Simulation summary

According to r2SCAN ΔSCF on r2SCAN+rVV10 geometries, a C atom (in C4H11HfO2; bonded to 3 H and C; one of 2 alike) of the adsorbed product of the step O-Hf(OEt)3* → O-HfH(OEt)2* + MeCH=O (earlier: Hf(OEt)4 monomer binds at O-H and loses OEt as EtOH) on silanol-terminated SiO2 (α-cristobalite, (101) face) with 4.9 single ≡Si–OH sites per nm² (adsorbed at a surface density of 0.61 × 10¹⁴ per cm²) (remark: not checked against measurements; the product may have lower forms) has a core-level C 1s binding-energy shift (relative to C bonded to 3 H and C in gaseous Hf(OEt)4) of -0.07 eV, an initial-state part of the C 1s shift (relative to C bonded to 3 H and C in gaseous Hf(OEt)4) of 0.39 eV and a final-state (screening) part of the C 1s shift (relative to C bonded to 3 H and C in gaseous Hf(OEt)4) of -0.46 eV. At the HSE06 ΔSCF on r2SCAN+rVV10 geometries level, a C atom (in C11H24HfN3; bonded to H, 2 C and Hf; one of 5 alike) of reacted HfCp(NMe2)3 (turned into C11H24HfN3 (with H from the slab, on O)) on hydroxylated monoclinic ZrO2(-111) surface (4.5 bridging OH/nm²) (adsorbed at a surface density of 0.75 × 10¹⁴ per cm²) (remark: not checked against measurements; other products may be lower) shows a ΔEB(C 1s) vs. C bonded to H, 2 C and Hf in HfCp(NMe2)3(g) of -0.16 eV.